Computed values

non-crystalline Ga-Zn oxide of metal composition Ga:Zn = 1:5, Zn atom (bonded to 3 O; to 4 O without the defect; 1.78 Å from the defect) at an O vacancy (charge 0; the missing O was bonded to 1 Ga and 2 Zn; nearest metals Ga at 1.5 Å, Zn at 1.5 Å, Zn at 1.8 Å, Ga at 3.1 Å and Zn at 3.2 Å) | HSE06 on r²SCAN geometries (remark: such values missed their lab check; a learned potential made the glass) | ⁶⁷Zn NMR quadrupolar coupling parameter C_Q 18.0 MHz
non-crystalline In-Zn oxide of metal composition In:Zn = 2:1, Zn atom (bonded to 4 O at 1.94 to 1.98 Å), defect-free, melt-quenched sample 3 | r²SCAN with semicore states (remark: such values missed their lab check; a learned potential made the glass) | ⁶⁷Zn NMR quadrupolar coupling parameter C_Q 18.6 MHz
amorphous Ga-Zn oxide (Ga:Zn = 2:1), Zn atom (bonded to 4 O; 3.03 Å from the defect) at interstitial H (charge +1; as a hydroxyl; nearest metals Zn at 2.3 Å, Ga at 2.4 Å, Ga at 2.9 Å, Zn at 3.0 Å and Ga at 3.1 Å) | HSE06 on r²SCAN geometries (remark: such values missed their lab check; a learned potential made the glass; includes a lasting rearrangement of the glass) | ⁶⁷Zn NMR quadrupolar coupling parameter C_Q -26.6 MHz
non-crystalline In-Zn oxide of metal composition In:Zn = 1:3, Zn atom (bonded to 4 O; 3.13 Å from the defect) at an O vacancy holding one H (charge +1; as H on metal; the missing O was bonded to 2 In and 2 Zn; nearest metals Zn at 1.9 Å, Zn at 2.2 Å, In at 2.4 Å, In at 2.4 Å and Zn at 3.1 Å) | r2SCAN meta-GGA (remark: such values missed their lab check; a learned potential made the glass) | ⁶⁷Zn NMR quadrupolar coupling parameter C_Q -19.2 MHz | quadrupolar asymmetry parameter η$_Q$ 0.79